Calculated properties

Sr<sub>2</sub>Au<sub>2</sub>Bi (space group P4/mbm, tetragonal)
functional: r²SCAN
electronic DOS in a window of about ±0.4 eV centered on the Fermi energy: 0.495 states/eV per atom

Au<sub>3</sub>Al<sub>2</sub> (space group R-3m, rhombohedral), neutral interstitial Au, 35-atom simulation cell
functional: HSE
electronic DOS in a window of about ±0.4 eV centered on the Fermi energy: 0.270 states/eV per atom

BaMg<sub>6</sub>Ga<sub>4</sub> (space group P-6m2, hexagonal), neutral antisite Mg on the Ga sublattice (9-fold site), 33-atom simulation cell
functional: HSE12s
electronic DOS in a window of about ±0.4 eV centered on the Fermi energy: 0.297 states/eV per atom

Co<sub>7</sub>Al (space group Fm-3m, cubic), neutral B interstitial defect, 32-atom simulation cell
functional: DFT-LDA
electronic DOS in a window of about ±0.4 eV centered on the Fermi energy: 1.470 states/eV per atom
spin polarization around the Fermi energy: -38.08 %
largest single-site spin moment (m<sub>max</sub>): 1.375 μB

TiNbSn<sub>4</sub> (space group I4/mcm, tetragonal), neutral Ti monovacancy, 24-atom simulation cell
functional: v2-sregTM
electronic DOS in a window of about ±0.4 eV centered on the Fermi energy: 0.546 states/eV per atom

CaInGe (space group P6<sub>3</sub>/mmc, hexagonal), neutral Ca monovacancy (next to 6 Ge), 36-atom simulation cell
functional: DFT-LDA
electronic DOS in a window of about ±0.4 eV centered on the Fermi energy: 0.196 states/eV per atom

LuAuIn (space group P31m), Cd substituting for Au (next to 3 In and 6 Lu), 1 in 9
functional: r2SCAN+SOC
electronic DOS in a window of about ±0.4 eV centered on the Fermi energy: 0.267 states/eV per atom

TiSi<sub>4</sub>TaC<sub>6</sub> (space group P3m1, trigonal), neutral Ti monovacancy, 48-atom simulation cell
functional: r2SCAN+SOC
electronic DOS in a window of about ±0.4 eV centered on the Fermi energy: 0.214 states/eV per atom

FeIr<sub>3</sub> (space group P4/mmm, tetragonal), Cd-for-Ir substitution (site 1 of 2), site fraction 1/24
functional: HSE
electronic DOS in a window of about ±0.4 eV centered on the Fermi energy: 0.662 states/eV per atom
total spin magnetic moment of the cell: 0.004 μB
largest single-site spin moment (m<sub>max</sub>): 3.668 μB

Hf3RhCu2Al3 (space group P31m)
functional: HSE
electronic DOS in a window of about ±0.4 eV centered on the Fermi energy: 0.473 states/eV per atom

YB<sub>6</sub> (space group Pm-3m, cubic), Na-for-Y substitution, site fraction 1/8
functional: r²SCAN
electronic DOS in a window of about ±0.4 eV centered on the Fermi energy: 0.106 states/eV per atom

ordered In<sub>1.5</sub>Ga<sub>1.5</sub>N<sub>2</sub>As (space group Cm, monoclinic), neutral antisite In on the Ga sublattice (next to 4 N), 36-atom simulation cell
functional: r2SCAN+SOC
electronic DOS in a window of about ±0.4 eV centered on the Fermi energy: 0.065 states/eV per atom

Sc<sub>8</sub>C<sub>3</sub>NS<sub>3</sub> (space group R-3m, rhombohedral)
functional: GGA-PBEsol
remark: doubtful: the average over energy may be far from the value at the Fermi level itself, and can even change the other way
electronic DOS in a window of about ±0.4 eV centered on the Fermi energy: 0.347 states/eV per atom

PtAg<sub>2</sub>Cu<sub>3</sub> (space group Cm, monoclinic), Pd-for-Pt substitution, site fraction 1/9
functional: GGA-PBEsol
electronic DOS in a window of about ±0.4 eV centered on the Fermi energy: 0.326 states/eV per atom

MgPt7 (space group Fm-3m), Fe substituting for Pt (next to 12 Pt), 14.3% Fe
functional: TM
electronic DOS in a window of about ±0.4 eV centered on the Fermi energy: 0.812 states/eV per atom
spin polarization around the Fermi energy: -8.36 %
total spin magnetic moment of the cell: 4.359 μB
largest single-site spin moment (m<sub>max</sub>): 3.322 μB

Pd<sub>6</sub>SiSb<sub>2</sub> (space group P31m, trigonal)
functional: r2SCAN+rVV10
electronic DOS in a window of about ±0.4 eV centered on the Fermi energy: 0.330 states/eV per atom